Simulation summary

1. Au2BaO4 (space group I41/a, #88), (001) face, a half layer of O termination above Ba, from the bulk band edges: r²SCAN VBM depth below vacuum 5.47 eV
2. anatase titanium dioxide, F diffusing interstitially, charge state -1: HSE06 three-dimensional migration energy 0.20 eV
3. A15 Nb3Ga (space group Pm-3n), (100) surface, ending in Nb2Ga over Nb: r²SCAN work function 4.14 eV
4. silica (space group I-43m, #217), (110) face, a half layer of O termination above 2 Si, from the bulk band edges: HSE06 VBM depth below vacuum 11.69 eV [expt.: SiO2 (amorphous): ionisation energy 9.4 eV]
5. AlIr4Sr2Si3 (space group P-4m2, #115), (001) face, Si termination above 2 Ir: r²SCAN work function 5.07 eV
6. BaFeN2 (space group Cmce), (010) surface, ending in Fe over 2 N: r²SCAN change in distance of the outermost Fe atoms from the slab midplane on relaxation -0.31 Å
7. antifluorite magnesium germanide, As atom occupying a Ge lattice site (As_Ge), at the chemical potential limit most favorable to the defect: r2SCAN with HSE06 band edges formation energy for EF in the middle of the band gap -0.01 eV
8. AgNiC2O6 (space group C2/c, #15), (11-1) face, 2 O termination above C, from the bulk band edges: HSE06 VBM depth below vacuum 7.85 eV
9. Nb0.5Gd0.5B2 (space group P6/mmm), random alloy: r²SCAN ΔE_mix -24.8 meV atom⁻¹, interaction parameter Ω -0.298 eV per shared site, net spin moment ms 1.17 μB per atom, theoretical density 7.65 g cm⁻³, departure of the cell volume from Vegard's law (positive if larger) -1.5 %
10. orpiment (As2S3) (space group P21/c), As on S's site, site 4e at 0.06 0.71 0.12, in the growth that favours it most: r2SCAN+rVV10 with HSE06 band edges (remark: further charges may be stable) formation energy for EF in the middle of the band gap 1.19 eV
11. Sn2BaO3 (space group C2/m, #12): r2SCAN+rVV10 ionization potential (IP) of the isolated layer 5.66 eV, electron affinity (EA) of a single layer 3.17 eV, overall nucleus-to-nucleus thickness of the 2D sheet 5.50 Å, center-to-center distance between adjacent layers in the bulk 7.74 Å, min. interlayer contact length 3.21 Å
12. BaMgH4 (space group Cmcm), (001) surface, ending in half a plane of H over BaMgH, from the bulk band edges: r²SCAN EA 1.77 eV
13. SnBe2GeP4 (space group I-4, #82), (001) face, a half layer of P termination above BeGe, from the bulk band edges: r²SCAN VBM depth below vacuum 5.65 eV
14. L10 titanium aluminide, Bi at infinite dilution: r²SCAN (remark: it replaces Al; with a chemical potential of -0.74 eV for the replaced atom) solution energy relative to the elemental solute 0.49 eV
15. Ru2CrGe (space group Fm-3m), (110) surface, ending in Ru2CrGe over Ru2CrGe: r²SCAN work function 4.48 eV
16. ScAg2Au2 (space group I4/m), random alloy: r²SCAN average volume per atom 17.7 Å³/atom
17. La5ZnTe4 (space group I4/m), (110) surface, ending in LaTe over Te: r2SCAN+rVV10 surface energy γ 0.79 J/m^2
18. MgSn3Te4 (space group P4/mmm), (110) surface, ending in MgSn3Te4 over MgSn3Te4: r2SCAN+rVV10 change in distance of the outermost Mg atoms from the slab midplane on relaxation -0.47 Å, change in distance of the outermost Sn atoms from the slab midplane on relaxation -0.14 Å
19. zinc blende gallium arsenide (space group F-43m, #216), N–Te complex (N_As–Te_As): r²SCAN relative energy of the most stable configuration found at 5.67 Å separation (q = +1, closest pair set to zero) 0.02 eV
20. beta-silicon carbide, interstitial Pt (Pt_i): r2SCAN with HSE06 band edges (remark: further charges may be stable) zero-phonon line energy E_ZPL for capture of an electron by the defect with charge +2 1.31 eV, relaxation energy for electron capture in charge state +2 0.48 eV, average phonon energy for electron capture in charge state +2 71 meV, classical energy barrier to non-radiative electron capture by the defect in charge state +2 0.35 eV, PL peak position for radiative electron capture by the +2 charge state 0.83 eV, emission bandwidth at room temperature for electron capture by a center of charge +2 0.47 eV
21. Cs3NaPt2(CN)8·3H2O (space group C2/c), (010) surface, ending in Pt2C8N6 over 2 N: r2SCAN+rVV10 direction-averaged surface stress (tensile positive) 0.1 N/m
22. Nb3AgO8 (space group Ibam, #72), Sr atom occupying an Ag lattice site (Sr_Ag): r2SCAN with HSE06 band edges (remark: further charges may be stable) charge-state transition level (0/+) referenced to the VBM 3.03 eV, charge-state transition level (0/+) under the CBM 0.01 eV
23. MgCuAs (space group P4/nmm), (101) surface, ending in Mg over Cu, from the bulk band edges: HSE06 EA 2.71 eV
24. m-zirconia, Cl–O complex (Cl_O–O_i): HSE06 (remark: Cl_O–O_i(+3) has rearranged away from the named sites) net spin magnetic moment ms at defect charge +3 0 μB